Formula, Symmetry, Theory, Longitudinal sound velocity vl (polycrystalline) [km/s], Aggregate shear-wave velocity VS [km/s], Elastic-constant Debye temperature TD [K]
La2CeSn3Bi6 intermetallic, "C2/m, #12", r2SCAN meta-GGA, 2.815, 1.222, 132.6
Co2PtNi4 intermetallic, "Imm2, #44", DFT (PBEsol), 5.779, 3.114, 462.8
Al5AsP3Sb, Cm, MACE-MPA-0 (machine-learned potential), 6.620, 3.550, 416.9
CsLiSeO4, F-43m, MACE-MPA-0 (machine-learned potential), 3.654, 1.955, 238.5
MgNbRuAl intermetallic, "F-43m, #216", PET-MAD-S 1.6 (machine-learned potential), 6.067, 3.136, 419.1
gallium aluminum arsenide (GaAl2As3), "Cmc2_1, #36", DFT (PBEsol), 5.427, 3.041, 354.4
Ti2TaSi5Ge, "P1, #1", DFT (PBEsol), 7.382, 4.633, 626.8
Sr4Ca4SiGe3, I4mm, optPBE-vdW, 4.207, 2.436, 254.5
hafnium vanadium oxide (HfVO4), "P2/c, #13", DFT (PBEsol), 6.843, 3.562, 548.3
CuS (copper(II) sulfide), "F-43m, #216", PET-OMAD-S (machine-learned potential), 4.902, 1.781, 235.0
ordered Ge0.5Sn0.25Si0.25O2, "Imm2, #44", DFT (PBEsol), 8.106, 4.529, 703.5
CdInGaGeN4, "I-4, #82", DFT (PBEsol), 6.196, 3.309, 466.4
lithium uranium iron phosphide (LiUFe4P4), "Cmmm, #65", DFT (PBEsol), 6.486, 3.643, 517.4
magnesium cadmium zinc sulfide (Mg2CdZn3S6), "P31m, #157", DFT (PBEsol), 5.226, 2.549, 308.1
SnSi7GeC, "Cm, #8", r2SCAN meta-GGA, 7.237, 4.305, 529.4
Ga3AlBAs5, "Imm2, #44", DFT (PBEsol), 5.353, 3.105, 373.5